Within HSE06 hybrid DFT, Sc3Ag3MnSe8 in R-3m is found to have a net magnetic moment of 0.20 μB per atom.

Within HSE06 hybrid DFT, DyInSe2 in R-3m is found to have a net magnetic moment of 1.21 μB per atom.

RbAmO2F2 in R-3m (+0.75% (11-20) biaxial strain) was studied in GGA-PBEsol, where its net magnetic moment equals 0.67 μB per atom.

Within AM05, Ni2Au in P-3m1 (lattice fixed to that of Rh2Au) (remark: doubtful) is found to have a net magnetic moment of 0.47 μB per atom.

Co4PtRh3 in R3m (at 2.5 GPa) was studied in GGA-PBEsol, where its net magnetic moment equals 0.96 μB per atom.

Within MS2, TiMnPt2 in P4/mmm (remark: doubtful) is found to have a net magnetic moment of 0.71 μB per atom.

Within optB88-vdW, MoFe5 in P-62m is found to have a net magnetic moment of 0.09 μB per atom.

Within r2SCAN meta-GGA, Li2MnGeSe4 in I-42m is found to have a net magnetic moment of 0.62 μB per atom.

Within DFT-LDA, BaGdS2 in R-3m is found to have a net magnetic moment of 1.70 μB per atom.

Within GGA-PBEsol, Mg2CuAs2O8 in P-1 is found to have a net magnetic moment of 0.08 μB per atom.

Within r2SCAN meta-GGA, Ni5Co2Sn in I4/mmm is found to have a net magnetic moment of 0.76 μB per atom.

double perovskite Sr2MgReO6 was studied in GGA-PBEsol, where its net magnetic moment equals 0.09 μB per atom.

Within r2SCAN meta-GGA, CoPd5Ni6 in Pmm2 is found to have a net magnetic moment of 0.68 μB per atom.

Ba2CoPO6 in Fm-3m (FM state) was studied in PBEsol+SOC, where its net magnetic moment equals 0.40 μB per atom.

ScTiMn4 in P4/mmm was studied in PBEsol+SOC, where its net magnetic moment equals 0.25 μB per atom.

vanadium monotelluride in Cmcm (uniaxial [100] strain of +2.4%) was studied in HSE06 hybrid DFT, where its net magnetic moment equals 0.00 μB per atom.

MnNi7 in P-6m2 was studied in r2SCAN meta-GGA, where its net magnetic moment equals 1.10 μB per atom.

FeCo2B in Pnma (-1.2% (010) biaxial strain) was studied in r2SCAN meta-GGA, where its net magnetic moment equals 1.37 μB per atom.

Within DFT-LDA, Mg2Sc2Mn in I4/mmm is found to have a net magnetic moment of 0.14 μB per atom.

FePd8Cu2 in C2/m was studied in HISS, where its net magnetic moment equals 0.51 μB per atom.

Co2CrGaO6 in R3 (+1.6% equibiaxial strain in (0001), other strain components zero) was studied in HSE06 hybrid DFT, where its net magnetic moment equals 0.30 μB per atom.

Within WC, CuAu-type NiPt is found to have a net magnetic moment of 0.45 μB per atom. Experiment gives NiPt (disordered, Fm-3m) a saturation moment per atom of 0.25 μB (disordered, vibrating sample magnetometer).

Within rMS-RPBEl, neptunium disilicide in C2/c is found to have a net magnetic moment of 0.00 μB per atom.

Within DFT-LDA, Fe4CoPd2Ni in I4/mmm (+1.2% (001) biaxial strain) is found to have a net magnetic moment of 1.67 μB per atom.

Ti2VSSe5 in P3m1 was studied in sX-LDA, where its net magnetic moment equals 0.13 μB per atom.

CaFeSi2O6 in C2/c (FM state) was studied in r2SCAN meta-GGA, where its net magnetic moment equals 0.40 μB per atom.

Pb2RuTaO6 in P4/mmm was studied in GGA-PBEsol, where its net magnetic moment equals 0.10 μB per atom.

Within r2SCAN+rVV10, WPt2Co in Cmcm (at 6 GPa) is found to have a net magnetic moment of 0.47 μB per atom.

Within HLE17, MgCdCoAs2O8 in P1 is found to have a net magnetic moment of 0.23 μB per atom.

Pr2HfN2S2 in I4/mmm was studied in r2SCAN meta-GGA, where its net magnetic moment equals 0.57 μB per atom.

Within BEEF-vdW, Ti4CrN5 in R-3m is found to have a net magnetic moment of 0.23 μB per atom.

Within r2SCAN meta-GGA, AlB2-type chromium diboride (+1.5% (0001) biaxial strain) is found to have a net magnetic moment of 0.68 μB per atom.